DFT results

AM05 run on TaMo2N3 (P-31m), neutral Mo vacancy (site 1 of 3), 36-atom cell, from the pure elements (remark: doubtful: it includes the strain energy of another functional's geometry) finished: E_form = 1.15 eV
PBEsol run on K3AuSe2 (R-3c), neutral Se-on-Au antisite, 24-atom cell, from the pure elements finished: E_form = 0.79 eV